Compound & Case & Method & Result \\
\hline
gaseous AlH2Cl⁺ & doublet, cation of: chlorodihydridoaluminium & ωB97X-D3(BJ) & minimum Al–H distance between central atom and ligand 1.549 Å; center-to-ligand d_max(Al–H) 2.069 Å; Al–Cl interatomic distance 2.011 Å; smallest chlorine–aluminum–hydrogen angle 93 °; largest Cl–Al–H bond angle 164 °; ∠H–Al–H 102 ° \\
gaseous AlH3(PH3)⁺ & doublet, cation of: trihydrido(phosphine)aluminium & ωB97X-D3(BJ) & minimum Al–H distance between central atom and ligand 1.549 Å; center-to-ligand d_max(Al–H) 1.666 Å; Al–P interatomic distance 2.418 Å; narrowest H–Al–H angle 48 °; maximum H–Al–H valence angle 133 °; smallest hydrogen–aluminum–phosphorus angle 102 ° \\